First-principles data

Crystal  Symmetry  System  Theory  Lowest optical phonon at the zone centre (negative if imaginary) [cm⁻¹]
LaIrC2  Cmcm  -  GGA-PBEsol  101.0
ZrS2  R-3m  -  r2SCAN+D3(BJ)  161.5
A15 V3Sn  -  -0.5% strain applied along the [110] axis  PET-MAD-S 1.6 (machine-learned potential)  78.10
Ta4Ru3  P6/mmm  -  PET-OMat-S (machine-learned potential)  77.96